{"formula": "Ce3Cs3S8Y", "sg": "#166", "xc": "r2SCAN+rVV10", "formation energy [eV per atom]": -2.13}